Crystal; Symmetry; Case; Theory; Result
pyrochlore terbium stannate; -; evaluated at temperature T = 600 K; r2SCAN; "cubic forces at classical thermal displacements percent of harmonic 19; four phonon percent of heat carrying phonons scattering 21; tunnelling percent of conductivity 31"
SrMo2O4(AsO4)2; P2_1/c, no. 14; -; HSE06; "electronic permittivity 3.32; refractive index 1.82; birefringence 0.160; reflectance below the gap 0.085; electronic polarisability 24.8 Å³ per formula unit"